Relaxed structures from a DFT study of interstitial Cu at the Te core of the 30° Shockley partial in CdTe (F-43m)

They can include metastable forms and reference structures, such as a clean host or a free molecule. Learned potentials proposed many of the starting structures, and made any amorphous part.

The defect in the dipole's cell (Cd288CuTe288, charge +3), relaxed in r2SCAN:
577
Lattice="24.8616 -22.7179 1.0841 23.4425 22.7179 -1.3517 0 0 18.5481" pbc="T T T"
Cd 33.175 11.85 -0.652
Cd 17.095 11.78 -0.558
Te 17.128 14.633 -0.552
Te 27.883 7.087 -0.456
Cd 22.494 8.01 -0.455
Cd 30.541 8.053 -0.526
Te 22.475 10.849 -0.49
Te 30.515 10.882 -0.542
Cd 25.153 11.799 -0.485
Te 25.171 14.639 -0.454
Cd 19.821 15.562 -0.467
Cd 27.842 15.6 -0.492
Cd 27.962 4.258 -0.365
Te 19.888 18.411 -0.379
Te 27.896 18.44 -0.398
Cd 22.578 19.375 -0.35
Cd 25.539 0.472 -0.164
Cd 17.566 0.46 -0.121
Cd 33.476 0.515 -0.144
Cd 31.099 -3.342 0.094
Te 36.625 -4.194 0.195
Te 17.789 -8.073 0.349
Cd 36.602 -7.074 0.312
Cd 15.083 -3.381 0.397
Cd 12.415 -7.138 0.627
Cd 39.336 -3.377 0.609
Te 12.425 -4.312 0.749
Te 9.734 -8.042 0.754
Cd 7.118 -3.299 0.884
Te 39.599 -0.503 0.922
Te 47.612 -0.5 0.89
Cd 44.957 0.465 0.936
Te 7.226 -0.457 1.061
Cd 4.578 0.515 1.114
Cd 12.629 0.491 1.061
Te 4.854 3.341 1.325
Cd 7.541 4.303 1.331
Cd 39.954 4.366 1.331
Te 7.641 7.138 1.432
Te 39.93 7.169 1.417
Te 13.018 3.284 1.465
Cd 10.339 8.046 1.529
Cd 37.231 0.754 1.566
Te 37.251 3.509 1.641
Cd 34.532 8.112 1.635
Cd 13.068 11.818 1.624
Cd 15.756 4.15 1.715
Te 15.741 7.012 1.705
Te 34.526 10.928 1.657
Te 31.892 7.111 1.791
Cd 18.425 7.977 1.804
Te 18.438 10.828 1.765
Te 26.501 10.865 1.832
Cd 21.122 11.775 1.826
Cd 29.17 11.823 1.779
Te 29.179 14.659 1.819
Te 21.271 3.297 1.91
Cd 31.931 4.289 1.869
Te 23.855 7.081 1.868
Cd 26.528 8.03 1.859
Te 21.158 14.622 1.851
Cd 23.838 15.578 1.869
Cd 26.586 19.395 1.931
Te 29.301 3.293 1.963
Cd 23.944 4.248 1.954
Te 23.909 18.422 1.96
Cd 21.57 0.48 2.138
Cu 14.922 -0.729 2.155
Te 18.928 -0.515 2.176
Te 26.869 -0.49 2.172
Te 34.86 -0.498 2.187
Cd 29.521 0.468 2.161
Te 24.385 -4.261 2.372
Te 32.493 -4.255 2.428
Cd 19.057 -3.348 2.437
Cd 27.058 -3.323 2.36
Te 21.72 -19.424 2.525
Cd 24.398 -18.445 2.453
Te 24.473 -15.611 2.535
Cd 27.153 -14.654 2.504
Te 27.179 -11.814 2.521
Cd 29.859 -10.871 2.531
Te 21.79 -8.038 2.546
Te 29.851 -8.026 2.483
Cd 24.464 -7.099 2.478
Cd 32.537 -7.113 2.539
Cd 35.185 -3.364 2.477
Cd 19.176 -14.633 2.633
Te 35.239 -11.823 2.604
Cd 21.827 -10.872 2.572
Te 37.949 -8.035 2.645
Te 19.15 -11.812 2.683
Cd 16.455 -7.198 2.687
Te 16.435 -4.375 2.666
Cd 40.648 -7.145 2.848
Cd 13.773 -10.905 2.855
Te 13.771 -8.084 2.915
Te 40.704 -4.282 2.927
Cd 43.417 -3.365 3.024
Cd 8.404 -7.098 3.08
Cd 11.12 -3.328 3.076
Te 8.444 -4.262 3.184
Te 43.604 -0.518 3.24
Cd 40.99 0.511 3.248
Te 11.19 -0.486 3.298
Cd 8.578 0.565 3.329
Te 3.31 -0.481 3.447
Cd 0.644 0.478 3.485
Te 41.187 3.314 3.635
Te 8.914 3.363 3.649
Cd 38.589 8.093 3.749
Cd 11.642 4.243 3.765
Te 11.692 7.082 3.851
Te 35.899 7.205 3.943
Cd 35.854 4.407 3.972
Cd 14.395 7.988 4.008
Te 14.407 10.845 3.954
Cd 33.168 11.838 3.986
Te 17.211 3.279 4.071
Te 19.811 7.072 4.133
Cd 30.534 8.048 4.112
Te 22.477 10.851 4.148
Te 30.508 10.878 4.094
Cd 17.095 11.778 4.076
Te 17.128 14.631 4.084
Cd 27.851 15.598 4.147
Te 33.28 3.319 4.194
Cd 19.899 4.24 4.206
Te 27.875 7.084 4.18
Cd 22.496 8.013 4.18
Cd 25.156 11.801 4.152
Te 25.177 14.641 4.184
Cd 19.821 15.56 4.169
Te 27.91 18.442 4.244
Te 25.29 3.295 4.289
Cd 27.95 4.254 4.272
Te 19.888 18.408 4.256
Cd 22.579 19.37 4.282
Te 22.874 -0.491 4.481
Te 30.866 -0.504 4.497
Cd 17.62 0.508 4.457
Cd 25.533 0.47 4.482
Cd 33.481 0.515 4.497
Te 15.086 -0.707 4.6
Cd 28.401 -18.438 4.743
Te 28.422 -4.259 4.688
Cd 23.046 -3.323 4.691
Cd 31.102 -3.34 4.732
Te 25.719 -19.407 4.766
Te 28.489 -15.601 4.821
Cd 31.172 -14.648 4.842
Cd 25.833 -10.876 4.838
Te 25.81 -8.037 4.8
Cd 28.487 -7.101 4.795
Te 20.38 -4.277 4.775
Te 36.622 -4.201 4.831
Cd 20.43 -18.443 4.851
Te 20.472 -15.615 4.944
Cd 23.149 -14.656 4.857
Te 23.156 -11.822 4.888
Te 31.212 -11.805 4.853
Cd 33.907 -10.893 4.931
Te 33.915 -8.031 4.865
Cd 20.447 -7.114 4.87
Cd 36.599 -7.082 4.948
Cd 17.809 -10.896 5.016
Te 17.782 -8.069 5.028
Cd 15.114 -3.5 5.021
Te 15.125 -11.808 5.167
Cd 12.415 -7.194 5.245
Cd 39.332 -3.381 5.245
Te 12.442 -4.368 5.334
Te 9.726 -8.053 5.39
Cd 7.14 -3.345 5.53
Te 47.605 -0.505 5.518
Cd 12.689 0.458 5.525
Te 39.598 -0.506 5.558
Cd 44.952 0.464 5.568
Te 7.366 -0.48 5.697
Cd 4.67 0.482 5.755
Te 4.897 3.318 5.97
Cd 7.581 4.294 5.977
Cd 39.953 4.366 5.97
Te 13.037 3.236 6.07
Te 7.659 7.123 6.08
Te 39.928 7.169 6.057
Cd 37.234 0.756 6.205
Cd 10.377 7.983 6.204
Te 37.25 3.51 6.279
Cd 15.751 4.151 6.32
Te 15.738 7.009 6.344
Cd 34.531 8.108 6.271
Te 34.526 10.923 6.294
Cd 13.064 11.808 6.262
Te 31.889 7.108 6.427
Cd 18.423 7.976 6.439
Te 18.435 10.826 6.401
Cd 29.173 11.832 6.417
Cd 31.928 4.286 6.505
Te 23.851 7.074 6.504
Cd 26.524 8.028 6.496
Te 26.504 10.865 6.469
Cd 21.121 11.771 6.464
Te 21.155 14.619 6.487
Te 29.197 14.672 6.457
Cd 23.836 15.574 6.506
Te 21.245 3.287 6.556
Te 29.297 3.29 6.598
Cd 23.925 4.239 6.594
Te 23.904 18.418 6.594
Cd 26.578 19.393 6.569
Te 18.892 -0.544 6.79
Te 26.859 -0.492 6.819
Te 34.864 -0.5 6.827
Cd 21.55 0.467 6.787
Cd 29.513 0.467 6.802
Te 24.392 -4.265 7.014
Cd 27.064 -3.324 6.999
Cd 24.398 -18.447 7.087
Cd 27.147 -14.654 7.136
Te 29.851 -8.027 7.118
Cd 24.466 -7.103 7.119
Te 32.494 -4.255 7.064
Cd 19.034 -3.389 7.102
Cd 35.187 -3.365 7.114
Te 21.72 -19.426 7.16
Te 24.469 -15.613 7.17
Te 27.176 -11.816 7.156
Cd 21.827 -10.875 7.213
Cd 29.854 -10.871 7.162
Te 21.792 -8.042 7.189
Cd 32.537 -7.112 7.169
Cd 19.175 -14.637 7.273
Te 35.248 -11.872 7.253
Te 19.151 -11.816 7.328
Te 37.946 -8.045 7.281
Cd 16.435 -7.167 7.36
Te 16.387 -4.338 7.381
Cd 13.771 -10.899 7.499
Cd 40.645 -7.15 7.483
Te 13.755 -8.076 7.569
Te 40.702 -4.287 7.562
Cd 8.425 -7.078 7.722
Cd 11.237 -3.394 7.699
Cd 43.416 -3.368 7.659
Te 8.514 -4.23 7.821
Te 43.602 -0.521 7.873
Cd 40.988 0.509 7.883
Te 11.821 -0.583 8.024
Te 3.312 -0.482 8.055
Cd 0.644 0.478 8.101
Cd 8.229 0.685 8.085
Te 8.988 3.346 8.303
Te 41.187 3.312 8.272
Cd 38.586 8.096 8.388
Cd 11.798 4.065 8.49
Te 11.715 6.95 8.517
Cd 35.852 4.409 8.611
Te 35.896 7.206 8.582
Te 14.401 10.83 8.59
Cd 33.158 11.818 8.621
Te 17.133 3.315 8.747
Cd 14.38 7.972 8.651
Cd 30.528 8.038 8.748
Te 30.497 10.866 8.732
Cd 17.089 11.771 8.713
Te 17.124 14.626 8.72
Te 33.278 3.319 8.83
Cd 19.863 4.237 8.85
Te 19.802 7.067 8.77
Te 27.868 7.077 8.817
Cd 22.493 8.001 8.818
Te 22.474 10.841 8.784
Cd 25.152 11.792 8.789
Te 25.172 14.633 8.819
Cd 19.816 15.558 8.804
Cd 27.844 15.59 8.782
Te 25.283 3.29 8.922
Cd 27.944 4.247 8.907
Te 19.885 18.407 8.891
Te 27.9 18.432 8.873
Cd 22.576 19.37 8.917
Te 14.431 -0.655 9.032
Te 22.842 -0.492 9.133
Te 30.867 -0.505 9.132
Cd 25.508 0.466 9.124
Cd 33.481 0.515 9.134
Cd 17.805 0.637 9.052
Te 28.425 -4.262 9.328
Cd 23.057 -3.321 9.328
Te 25.722 -19.409 9.397
Cd 28.404 -18.443 9.369
Te 28.485 -15.606 9.447
Te 25.815 -8.039 9.438
Cd 28.491 -7.104 9.431
Te 20.392 -4.283 9.416
Cd 31.104 -3.342 9.369
Cd 20.429 -18.446 9.487
Cd 23.149 -14.658 9.494
Cd 31.162 -14.641 9.468
Te 23.158 -11.824 9.527
Te 31.21 -11.8 9.482
Cd 25.834 -10.878 9.475
Cd 33.904 -10.883 9.548
Te 33.915 -8.026 9.495
Cd 20.448 -7.122 9.513
Te 36.623 -4.202 9.468
Te 20.473 -15.619 9.582
Cd 36.601 -7.083 9.584
Cd 17.806 -10.895 9.657
Te 17.781 -8.067 9.673
Cd 14.902 -3.445 9.653
Te 15.122 -11.805 9.81
Cd 12.39 -7.226 9.912
Cd 39.333 -3.382 9.881
Te 9.701 -8.075 10.036
Te 12.306 -4.403 10.088
Cd 7.136 -3.368 10.148
Te 47.607 -0.504 10.14
Te 39.597 -0.507 10.194
Cd 44.953 0.461 10.199
Te 7.27 -0.509 10.387
Cd 4.603 0.492 10.395
Te 4.889 3.322 10.595
Cd 7.575 4.297 10.616
Cd 39.952 4.366 10.606
Te 7.652 7.13 10.695
Te 39.928 7.169 10.693
Cd 37.233 0.756 10.84
Cd 10.364 8.01 10.791
Te 13.125 3.191 10.896
Te 37.25 3.51 10.916
Cd 34.53 8.113 10.912
Te 34.526 10.928 10.932
Cd 13.067 11.81 10.898
Te 15.76 7.062 10.99
Te 18.443 10.844 11.039
Cd 15.77 4.223 11.095
Cd 31.927 4.287 11.142
Te 23.842 7.062 11.144
Te 31.89 7.109 11.063
Cd 18.45 7.999 11.088
Cd 26.516 8.015 11.135
Te 26.491 10.851 11.108
Cd 21.13 11.782 11.1
Cd 29.16 11.809 11.059
Te 21.157 14.626 11.122
Te 29.166 14.645 11.099
Cd 23.838 15.579 11.141
Te 21.231 3.282 11.185
Te 29.296 3.291 11.232
Cd 23.916 4.225 11.228
Te 23.903 18.421 11.228
Cd 26.58 19.394 11.206
Te 18.737 -0.507 11.441
Te 26.86 -0.495 11.445
Cd 21.437 0.452 11.408
Cd 29.513 0.468 11.435
Te 34.864 -0.5 11.463
Cd 13.552 0.396 11.495
Cd 27.063 -3.327 11.637
Cd 24.398 -18.448 11.719
Te 24.391 -4.265 11.653
Te 32.497 -4.256 11.701
Cd 19 -3.362 11.694
Te 21.721 -19.429 11.795
Te 24.472 -15.615 11.804
Cd 27.15 -14.655 11.767
Te 27.179 -11.817 11.791
Cd 29.857 -10.872 11.798
Te 21.797 -8.043 11.828
Te 29.854 -8.027 11.755
Cd 24.47 -7.102 11.755
Cd 32.539 -7.112 11.804
Cd 35.189 -3.365 11.751
Cd 19.175 -14.638 11.91
Te 35.246 -11.853 11.868
Cd 21.83 -10.875 11.851
Te 37.948 -8.043 11.917
Te 16.341 -4.279 11.932
Te 19.155 -11.818 11.963
Cd 16.414 -7.115 11.974
Cd 13.772 -10.894 12.145
Cd 40.646 -7.148 12.12
Te 13.756 -8.07 12.224
Te 40.702 -4.285 12.199
Cd 43.416 -3.367 12.295
Cd 8.392 -7.121 12.373
Cd 11.053 -3.298 12.427
Te 8.404 -4.287 12.484
Te 43.604 -0.52 12.508
Cd 40.989 0.508 12.518
Te 3.28 -0.481 12.699
Te 11.125 -0.484 12.671
Cd 0.62 0.48 12.737
Cd 8.545 0.615 12.686
Te 41.187 3.311 12.907
Te 8.933 3.4 12.945
Cd 38.589 8.096 13.026
Cd 11.686 4.254 13.11
Te 11.698 7.093 13.136
Cd 35.854 4.41 13.248
Te 35.899 7.207 13.219
Te 14.409 10.856 13.233
Cd 14.398 8.001 13.304
Cd 33.174 11.845 13.262
Te 17.223 3.313 13.404
Te 19.818 7.084 13.416
Cd 30.534 8.048 13.385
Te 22.477 10.854 13.422
Te 30.513 10.877 13.369
Cd 17.098 11.783 13.356
Cd 25.155 11.801 13.428
Te 17.128 14.636 13.359
Cd 19.821 15.563 13.443
Cd 27.84 15.6 13.424
Te 33.279 3.32 13.466
Cd 27.945 4.249 13.543
Cd 19.913 4.255 13.507
Te 27.875 7.08 13.453
Cd 22.504 8.017 13.46
Te 25.169 14.64 13.458
Te 19.886 18.411 13.529
Te 27.886 18.439 13.521
Te 25.284 3.292 13.556
Cd 22.577 19.373 13.553
Te 22.823 -0.488 13.722
Cd 25.491 0.465 13.736
Te 30.868 -0.504 13.765
Cd 17.538 0.529 13.828
Cd 33.482 0.516 13.77
Te 14.918 -0.493 13.865
Te 25.716 -19.407 14.03
Cd 28.398 -18.435 13.997
Te 20.354 -4.261 14.022
Te 28.426 -4.261 13.964
Cd 23.024 -3.318 13.953
Cd 31.105 -3.341 14.005
Cd 20.43 -18.449 14.122
Te 28.487 -15.599 14.08
Cd 23.153 -14.659 14.13
Cd 31.169 -14.644 14.1
Te 31.212 -11.801 14.117
Cd 25.839 -10.878 14.111
Te 25.817 -8.039 14.074
Te 33.916 -8.023 14.13
Cd 20.44 -7.098 14.137
Cd 28.493 -7.103 14.068
Te 36.625 -4.199 14.105
Te 20.476 -15.621 14.216
Te 23.162 -11.825 14.163
Cd 33.904 -10.882 14.177
Cd 36.602 -7.08 14.22
Cd 17.806 -10.878 14.281
Te 17.774 -8.05 14.275
Cd 15.021 -3.304 14.267
Te 15.128 -11.805 14.448
Cd 12.409 -7.124 14.549
Cd 39.336 -3.38 14.519
Te 9.733 -8.046 14.676
Te 12.4 -4.296 14.682
Cd 7.104 -3.292 14.808
Te 39.602 -0.505 14.834
Te 47.598 -0.501 14.784
Cd 44.946 0.464 14.839
Te 7.234 -0.449 14.959
Cd 4.584 0.514 15.03
Cd 12.483 0.431 15.071
Te 4.859 3.342 15.236
Cd 39.955 4.363 15.242
Cd 7.546 4.309 15.259
Te 7.642 7.145 15.343
Te 39.933 7.166 15.328
Te 13.006 3.241 15.427
Cd 10.341 8.05 15.444
Cd 37.237 0.755 15.478
Cd 34.533 8.115 15.547
Cd 13.068 11.824 15.539
Te 37.251 3.51 15.552
Te 15.735 7.002 15.628
Te 34.53 10.931 15.57
Cd 15.735 4.133 15.673
Te 31.893 7.112 15.7
Cd 18.417 7.973 15.724
Te 18.434 10.825 15.678
Te 26.502 10.863 15.744
Cd 21.118 11.772 15.739
Cd 29.17 11.821 15.692
Te 29.176 14.656 15.733
Te 21.274 3.299 15.835
Cd 31.929 4.289 15.777
Te 23.859 7.08 15.783
Cd 26.531 8.029 15.772
Te 21.152 14.619 15.762
Cd 23.831 15.576 15.78
Cd 26.565 19.397 15.847
Te 29.298 3.292 15.867
Cd 23.947 4.247 15.873
Te 23.892 18.419 15.87
Te 18.892 -0.497 16.099
Te 26.853 -0.491 16.063
Te 34.865 -0.498 16.099
Cd 21.541 0.476 16.056
Cd 29.508 0.467 16.064
Te 24.381 -4.261 16.272
Te 32.496 -4.253 16.338
Cd 19.016 -3.333 16.347
Cd 27.054 -3.322 16.267
Te 21.718 -19.427 16.433
Cd 24.395 -18.446 16.354
Te 24.473 -15.612 16.442
Cd 27.152 -14.653 16.403
Te 27.18 -11.814 16.429
Cd 29.86 -10.871 16.433
Te 21.792 -8.036 16.45
Te 29.854 -8.026 16.393
Cd 24.466 -7.098 16.386
Cd 32.539 -7.11 16.439
Cd 35.188 -3.363 16.387
Cd 19.18 -14.637 16.542
Te 35.24 -11.818 16.513
Cd 21.831 -10.869 16.482
Te 19.157 -11.816 16.584
Te 37.95 -8.03 16.557
Cd 16.431 -7.123 16.597
Te 16.373 -4.299 16.561
Cd 13.771 -10.879 16.774
Te 13.762 -8.057 16.843
Cd 40.65 -7.142 16.76
Te 40.706 -4.28 16.838
Cd 43.421 -3.364 16.935
Cd 8.397 -7.094 16.999
Cd 11.102 -3.314 17.024
Te 8.429 -4.261 17.103
Te 43.609 -0.517 17.154
Cd 40.994 0.509 17.16
Te 3.271 -0.478 17.338
Te 11.137 -0.486 17.337
Cd 8.518 0.539 17.289
Cd 0.614 0.482 17.381
Te 41.19 3.313 17.546
Te 8.895 3.351 17.572
Cd 11.621 4.243 17.694
Cd 38.589 8.092 17.657
Te 11.683 7.087 17.766
Cd 35.853 4.408 17.884
Te 35.898 7.205 17.855
Cd 14.386 7.99 17.926
Te 14.406 10.848 17.866
Te 17.203 3.256 18.009
Te 19.809 7.068 18.046
Te 33.278 3.32 18.103
Cd 19.881 4.233 18.127
Te 25.305 3.297 18.199
Te 14.963 -0.625 18.268
Te 22.884 -0.489 18.378
Te 30.862 -0.505 18.399
Cd 28.382 -18.426 18.64
Te 28.418 -4.259 18.597
Cd 23.044 -3.32 18.591
Te 25.704 -19.405 18.671
Te 28.481 -15.59 18.724
Cd 31.162 -14.633 18.745
Cd 25.838 -10.876 18.749
Te 25.811 -8.036 18.709
Cd 28.489 -7.102 18.705
Te 20.381 -4.273 18.659
Cd 20.433 -18.443 18.761
Cd 23.155 -14.656 18.768
Te 23.159 -11.821 18.798
Te 31.209 -11.791 18.76
Cd 33.898 -10.866 18.826
Te 33.914 -8.01 18.773
Cd 20.45 -7.107 18.773
Te 20.476 -15.614 18.855
Cd 17.812 -10.898 18.911
Te 15.128 -11.81 19.072
